Calculated properties

1. tetragonal CuBiOTe in P4/nmm, #129, -0.5% (001) biaxial strain: PET-OMat-S (machine-learned potential) average volume per atom 20 Å³ per atom